According to MACE-MPA-0+D3(BJ) (machine-learned potential), SrGaH5 (space group P21) has a formation energy per atom of -0.34 eV atom⁻¹.
At the optB86b-vdW level, AgRbBi2S4 (space group C2) (remark: doubtful: it includes the strain energy of another functional's geometry) shows a formation energy per atom of -0.51 eV atom⁻¹.
At the RPA@r2SCAN level, tetragonal Nb$_{2}$RuNi (space group P4/mmm) shows a formation energy per atom of -0.17 eV atom⁻¹.
According to r2SCAN+D3(BJ), orthorhombic Ti$_{2}$GaB$_{3}$ (space group Imm2) has a formation energy per atom of -0.64 eV atom⁻¹.
At the PET-MAD-S 1.6 (machine-learned potential) level, tetragonal W$_{4}$MoC$_{4}$ (space group I4/m) shows a formation energy per atom of 0.08 eV atom⁻¹.
According to SCAN, tetragonal NbRuPt$_{2}$ (space group P4/mmm) has a formation energy per atom of -0.67 eV atom⁻¹.
At the RPA@r2SCAN level, tetragonal MgScSe$_{2}$ (space group P4/mmm) (remark: doubtful: it includes the strain energy of another functional's geometry) shows a formation energy per atom of -1.56 eV atom⁻¹.
At the vdW-DF2 level, tetragonal SrMgF$_{4}$ (strontium magnesium tetrafluoride) (space group I4$_{1}$/a) shows a formation energy per atom of -4.08 eV atom⁻¹.
At the r2SCAN+SOC level, hexagonal Ba$_{2}$Zn$_{3}$Si (space group P$\bar{6}$m2) shows a formation energy per atom of -0.32 eV atom⁻¹.
According to rev-vdW-DF2, Li2In2S3Se (space group C2) (remark: doubtful: it includes the strain energy of another functional's geometry) has a formation energy per atom of -0.99 eV atom⁻¹.
According to PET-MAD-S 1.6 (machine-learned potential), orthorhombic ordered CdS$_{0.75}$Te$_{0.25}$ (space group Amm2) has a formation energy per atom of -0.73 eV atom⁻¹.
At the AM05 level, tetragonal BaRuSb (space group P4/nmm) shows a formation energy per atom of -0.46 eV atom⁻¹.
At the optB88-vdW level, hexagonal HfZrVN$_{3}$ (space group P6$_{3}$mc) (remark: doubtful: it includes the strain energy of another functional's geometry) shows a formation energy per atom of -1.64 eV atom⁻¹.
According to r2SCAN+D4, orthorhombic InSbSe$_{3}$ (space group Cmc2$_{1}$) has a formation energy per atom of -0.47 eV atom⁻¹.
According to r2SCAN, tetragonal Sr$_{2}$SeH$_{2}$ (space group I4/mmm) has a formation energy per atom of -1.30 eV atom⁻¹.
At the LDA level, monoclinic HfPt$_{2}$S$_{2}$Se$_{4}$ (space group C2/m) shows a formation energy per atom of -0.80 eV atom⁻¹.